crystal; space group; functional; cell volume per atom [Å^3/atom]
TiMoCu2; Imm2; r2SCAN+D3(BJ)-ATM; 13.6
CdZn2O3; P3m1; DFT-r2SCAN; 13.1